{"compound": "Cu4Ge2Se3S3", "space_group": "Pmm2", "system": "1 + 1 superlattice", "method": "r²SCAN", "density of states within about 0.4 eV of the Fermi level [states/eV per atom]": 0.153}
{"compound": "Cr₃Ge (chromium germanide)", "space_group": "P6₃/mmc", "method": "AM05", "density of states within about 0.4 eV of the Fermi level [states/eV per atom]": 1.060}
{"compound": "ordered Zn₀.₅Cd₀.₅S", "space_group": "P4/nmm", "system": "superlattice period 2 + 2", "method": "PBEsol", "density of states within about 0.4 eV of the Fermi level [states/eV per atom]": 0.284}
{"compound": "intermetallic SrCoPdGa", "space_group": "Pmm2", "system": "superlattice period 1 + 1", "method": "PBEsol", "density of states within about 0.4 eV of the Fermi level [states/eV per atom]": 0.756, "spin polarisation near the Fermi level [%]": -47.30, "largest spin moment on one atom [μB]": 1.102}
{"compound": "intermetallic Ir₂PtNi", "space_group": "I4̄m2", "method": "r²SCAN", "density of states within about 0.4 eV of the Fermi level [states/eV per atom]": 1.100}
{"compound": "Ta₈MnFeP₂ (tantalum manganese iron phosphide)", "space_group": "P4/m", "system": "superlattice period 2 + 2", "method": "MS0", "density of states within about 0.4 eV of the Fermi level [states/eV per atom]": 0.769, "spin polarisation near the Fermi level [%]": -9.49, "largest spin moment on one atom [μB]": 1.320}
{"compound": "Ta₂Zr₂In₂AlGa", "space_group": "P4mm", "system": "superlattice period 3 + 3", "method": "r²SCAN", "remark": "doubtful: differences from other cells or methods may come from unequal k-meshes, smearings or other settings", "density of states within about 0.4 eV of the Fermi level [states/eV per atom]": 0.418}
{"compound": "Mn₂CoNiSi₂ (manganese cobalt nickel silicide)", "space_group": "P2₁/c", "system": "superlattice period 2 + 2", "method": "PBEsol", "density of states within about 0.4 eV of the Fermi level [states/eV per atom]": 0.664, "spin polarisation near the Fermi level [%]": -18.16, "largest spin moment on one atom [μB]": 2.671}
{"compound": "intermetallic TaPt₃", "space_group": "P6̄m2", "method": "r2SCAN+SOC", "density of states within about 0.4 eV of the Fermi level [states/eV per atom]": 0.635}
{"compound": "RhSiS", "space_group": "P2₁/c", "method": "vdW-DF-C09", "density of states within about 0.4 eV of the Fermi level [states/eV per atom]": 0.211}
{"compound": "ordered Ta₀.₅Nb₀.₅S₂", "space_group": "R3m", "system": "superlattice period 2 + 2", "method": "HISS", "density of states within about 0.4 eV of the Fermi level [states/eV per atom]": 0.448}
{"compound": "MnRuP₄ (manganese ruthenium phosphide)", "space_group": "P2/m", "method": "PBEsol", "density of states within about 0.4 eV of the Fermi level [states/eV per atom]": 0.441, "spin polarisation near the Fermi level [%]": -42.22, "largest spin moment on one atom [μB]": 0.939}